First-principles data

Formula, Symmetry, Case, Theory, Result
TiN, "Fm-3m, no. 225", "ordered alloy with Mn substituting for 1 of 8 Ti atoms, neutral Ti7MnN8 cell of symmetry Fm-3m, in tension along [100], other stresses relaxed", r2SCAN, lateral strain in the [010] direction at 1% elongation -0.2 %; lateral strain in the [010] direction at 2.5% elongation -0.5 %; lateral strain in the [010] direction at 5% elongation -0.9 %; lateral strain in the [010] direction at 7.5% elongation -1.3 %; lateral strain in the [010] direction at 10% elongation -1.7 %; lateral strain in the [010] direction at 12.5% elongation -2.1 %
Ni2Al3, P-3m1, "D513 structure, in tension along [0001], other stresses relaxed", r2SCAN, lateral strain ε_lat normal to the plane containing the load axis and [2-1-10] at 15% longitudinal tensile strain -2.9 %; lateral strain ε_lat normal to the plane containing the load axis and [2-1-10] at 17.5% longitudinal tensile strain -3.3 %; lateral strain ε_lat normal to the plane containing the load axis and [2-1-10] at 20% longitudinal tensile strain -3.7 %; lateral strain ε_lat normal to the plane containing the load axis and [2-1-10] at 22.5% longitudinal tensile strain -4.1 %; lateral strain ε_lat normal to the plane containing the load axis and [2-1-10] at 25% longitudinal tensile strain -4.5 %
TiO2, "I41/amd, no. 141", "anatase structure, in tension along [001], other stresses relaxed", r2SCAN, lateral strain in the [100] direction at 15% elongation -4.4 %